First-principles data

vacuum-separated HfO2 (001) slab containing 6 cation layers and constructed from the monoclinic structure (space group P21/c), ε_xx = ε_yy = +3%, clean slab / one-shot HSE06 on r2SCAN+rVV10 orbitals and geometries (remark: not checked against measurements) / surface energy γ (mean of both faces, relative to the equally strained crystal) 1.57 J/m2 / ΔE vs. unstrained bulk m-phase (P21/c) 538.2 meV per cation / bulk energy change from the unstrained monoclinic (P21/c) phase to the parent crystal at the slab's strain 82.3 meV per cation
slab model of the orthorhombic Pca21 ZrO2 (010) surface (free-standing, 6 cation layers), top and bottom surfaces each with 1 adsorbed HCl per 27 Å² cell, polar direction c / HSE06 on r2SCAN+rVV10 geometries (remark: not checked against measurements) / surface energy γ (mean of both faces, relative to the crystal and free HCl at 0 K) 0.63 J/m2 / energy with respect to the bulk monoclinic (P21/c) phase and isolated HCl at 0 K 239.4 meV per cation / parent-crystal ΔE vs. bulk monoclinic (P21/c) 62.7 meV per cation / adsorption energy per HCl relative to the bare film (negative if favorable) -1.861 eV
free-standing (001) slab of nonpolar orthorhombic (Pbcn) Hf0.5Zr0.5O2 with 8 cation layers, bare slab with cations ordered in alternating Hf and Zr planes, Miller indices for a 5.0 × 5.7 × 5.2 Å cell / one-shot HSE06 on r2SCAN+rVV10 orbitals and geometries (remark: not checked against measurements) / surface energy γ (mean of both faces) 1.59 J/m2 / energy measured from that of the bulk P21/c monoclinic structure 431.5 meV per cation / parent-crystal ΔE vs. bulk monoclinic (P21/c) 82.6 meV per cation